When In2GaAlP4 (space group R3m) (+1.2% uniaxial strain along [11-20]) is calculated with DFT (PBE), the mean transverse strain ε_trans is -0.299 %.
When Ge2InSbTe5 (space group P3m1) (-0.5% uniaxial strain along [11-20]) is calculated with rev-vdW-DF2, the mean transverse strain ε_trans is 0.180 %.
When NbCrSi (space group P-62m) (+1.6% uniaxial strain along [11-20]) is calculated with DFT (PBE), the mean transverse strain ε_trans is -0.480 %.
When Hf2IrAgSn2 (space group R3m, rhombohedral) (+0.8% strain applied along the [1-100] axis) is calculated with DFT (LDA), the mean transverse strain ε_trans is -0.230 %.
When MoPb2 (space group P6422, hexagonal) (-0.75% strain applied along the [1-100] axis) is calculated with DFT (PBEsol), the mean transverse strain ε_trans is 0.229 %.
We ran DFT (PBE) on Ag2Sn3 (space group P-3m1, trigonal) (-1% strain applied along the [11-20] axis) and found that its mean transverse strain ε_trans is 0.397 %.
We ran DFT (PBEsol) on InVO3 (space group R3c, rhombohedral) (-2.4% strain applied along the [0001] axis) and found that its mean transverse strain ε_trans is 0.683 %.
When hexagonal diamond Si (space group P63/mmc) (+0.5% uniaxial strain along [1-100]) is calculated with DFT (PBEsol), the mean transverse strain ε_trans is -0.098 %.
We ran DFT (PBE) on CoNiSi4 (space group R-3m, rhombohedral) (+1.5% strain applied along the [0001] axis) and found that its mean transverse strain ε_trans is -0.332 %.
We ran DFT (PBEsol) on CdZnS2 (space group P3m1, trigonal) (+1% strain applied along the [0001] axis) and found that its mean transverse strain ε_trans is -0.308 %.
We ran DFT (r2SCAN) on Cd2Zn2S3Se (space group R3m, rhombohedral) (-1.5% strain applied along the [0001] axis) and found that its mean transverse strain ε_trans is 0.471 %.
When Pb2TiMnO6 (space group P4/mmm, tetragonal) (-1.6% strain applied along the [110] axis) is calculated with DFT (LDA), the mean transverse strain ε_trans is 0.458 %.
When Th2Sn3Bi3 (space group R-3m) (+3% uniaxial strain along [0001]) is calculated with DFT (r2SCAN), the mean transverse strain ε_trans is -0.904 %.
We ran DFT (PBEsol) on Ga5AlN6 (space group P3m1, trigonal) (-0.5% strain applied along the [11-20] axis) and found that its mean transverse strain ε_trans is 0.121 %.
When elemental selenium (space group P3121, trigonal) (+1% strain applied along the [0001] axis) is calculated with PBE+D3(BJ), the mean transverse strain ε_trans is -0.559 %.
We ran DFT (PBEsol) on BaSrHf2O6 (space group P4/mmm, tetragonal) (+2% strain applied along the [001] axis) and found that its mean transverse strain ε_trans is -0.352 %.